Computed values

Crystal & System & Functional & Remark & Result \\
\hline
β-N$_4$Si$_3$ & complex of a C-on-N substitution and a C-on-Si substitution (CN–CSi), charge +3, on the N site with 3 Si at 1.73 to 1.74 Å & r²SCAN & - & Bader charge on a single N atom at 1.9 Å from the defect centre -1.76 e; Bader charge on a single N atom at 2.0 Å from the defect centre -1.79 e; Bader charge on a single N atom at 2.1 Å from the defect centre -1.82 e; Bader charge on a single Si atom at 2.3 Å from the defect centre 2.94 e; Bader charge on a single N atom at 2.9 Å from the defect centre -2.28 e; mean Bader charge on 3 N atoms at 3.1 Å from the defect centre -2.31 e \\
sinoite (N$_2$OSi$_2$) & complex of a N-on-O antisite defect and an O vacancy defect (NO–VO), charge +1 & r²SCAN & - & Bader charge on a single N atom at 1.7 Å from the defect centre -2.22 e; mean Bader charge on 2 Si atoms at 2.0 Å from the defect centre 3.08 e; mean Bader charge on 2 N atoms at 2.2 Å from the defect centre -2.29 e; mean Bader charge on 2 N atoms at 2.7 Å from the defect centre -2.31 e; mean Bader charge on 2 Si atoms at 2.7 Å from the defect centre 2.95 e; mean Bader charge on 2 N atoms at 3.4 Å from the defect centre -2.29 e \\
pristine Ru(0001) & N atom (in C8H20N2Si; bonded to H, C and Si, and to Ru of the surface) of reacted SiH2(NHtBu)2 (split into C8H21N2Si (on Ru) and H (on Ru)), coverage 0.63 per nm² & r2SCAN on r2SCAN+rVV10 geometries & other products may be lower & net Bader charge of the nitrogen atom in the ground state -1.44 e; final-state Bader charge of N, including the core-hole charge -1.35 e; number of electrons gained by the adsorbate on core-hole formation from Bader analysis, which overestimates the charge transfer 0.70 \\
a-HfO$_2$ functionalized with OH at 6.7 groups/nm² & N atom (bonded to 3 C, and to Hf of the surface) of intact adsorbed NMe3, coverage 0.84 per nm² & r2SCAN on r2SCAN+rVV10 geometries & one small patch, and a learned potential made the glass & net Bader charge of the nitrogen atom in the ground state -1.16 e; final-state Bader charge of N, including the core-hole charge -1.15 e; number of electrons gained by the adsorbate on core-hole formation from Bader analysis, which overestimates the charge transfer 0.14 \\
α-cristobalite SiO2(101) with 4.9 single silanols per nm² & N atom (in C6H19N3OTa; bonded to 2 C and Ta; N-C 1.46 Å, N-Ta 1.98 Å; one of 2 alike) of the adsorbed product of the step O-Ta(NMe2)4* + H2O → O-Ta(NMe2)3(OH)* + HNMe2 (earlier: Ta(NMe2)5 binds at O-H and loses NMe2 as HNMe2), coverage 0.61 per nm² & r2SCAN on r2SCAN+rVV10 geometries & the product may have lower forms & net Bader charge of the nitrogen atom in the ground state -1.25 e; final-state Bader charge of N, including the core-hole charge -1.18 e; number of electrons gained by the adsorbate on core-hole formation from Bader analysis, which overestimates the charge transfer 0.12; spread of the N 1s initial-state shifts across like atoms (highest minus lowest) 0.06 eV \\
bare amorphous InGaZnO4 & N atom (in C6H18N3Si; bonded to 2 C and Si; one of 2 alike) of reacted SiH(NMe2)3 (split into C6H18N3Si (on O and Zn) and H (on Ga)), coverage 0.86 per nm² & r2SCAN on r2SCAN+rVV10 geometries & one small patch, and a learned potential made the glass; other products may be lower & net Bader charge of the nitrogen atom in the ground state -1.56 e; final-state Bader charge of N, including the core-hole charge -1.33 e; number of electrons gained by the adsorbate on core-hole formation from Bader analysis, which overestimates the charge transfer 0.13; spread of the N 1s initial-state shifts across like atoms (highest minus lowest) 0.12 eV \\
bare ($\bar{1}$11) surface of monoclinic ZrO$_2$ & N atom (in C9H24HfN3; bonded to 2 C and Hf, and to Zr of the surface; one of 2 alike) of the adsorbed product of the step Hf(NEtMe)4 → Hf(NEtMe)3* + NEtMe*, coverage 0.75 per nm² & r2SCAN on r2SCAN+rVV10 geometries & the product may have lower forms & net Bader charge of the nitrogen atom in the ground state -1.33 e; final-state Bader charge of N, including the core-hole charge -1.23 e; number of electrons gained by the adsorbate on core-hole formation from Bader analysis, which overestimates the charge transfer 0.24; spread of the N 1s initial-state shifts across like atoms (highest minus lowest) 0.30 eV \\
F/AlN(0001) at θ = 0.75 F per surface Al & surface N atom (bonded to 4 Al; 2.2 Å below the surface's top heavy atom; one of 7 alike) & r2SCAN on r2SCAN+rVV10 geometries & the slab has an unscreened polarization field & net Bader charge of the nitrogen atom in the ground state -2.36 e; final-state Bader charge of N, including the core-hole charge -1.75 e; spread of the N 1s initial-state shifts across like atoms (highest minus lowest) 0.20 eV \\
GaN & complex of a F-on-N substitution and a Ge-on-Ga substitution (FN–GeGa), charge +1, atom: N with 3 Ga at 1.94 to 1.97 Å and 1 Ge at 1.98 Å, 2.0 Å from the defect & r²SCAN & - & net Bader charge on N in the ground state -1.60 e; change in N Bader charge relative to the perfect crystal 0.01 e \\
cubic BN & Si-on-B substitution (SiB), charge -1 & r²SCAN & - & mean Bader charge on 3 N atoms at 1.7 Å from the defect centre -2.29 e; Bader charge on a single N atom at 1.8 Å from the defect centre -2.25 e; mean Bader charge on 2 B atoms at 2.1 Å from the defect centre 1.55 e; Bader charge on a single B atom at 2.5 Å from the defect centre 2.21 e; mean Bader charge on 6 B atoms at 2.6 Å from the defect centre 2.20 e; mean Bader charge on 2 B atoms at 2.7 Å from the defect centre 2.19 e \\
pristine (001) facet of C54-type TiSi$_2$ & N atom (bonded to H and 2 Si) of intact adsorbed SiMe3(NHSiMe3), coverage 0.64 per nm² & r2SCAN on r2SCAN+rVV10 geometries & the thin slab distorts; the surface is metastable, as it has a lower form; a bond of the surface opens & net Bader charge of the nitrogen atom in the ground state -1.97 e \\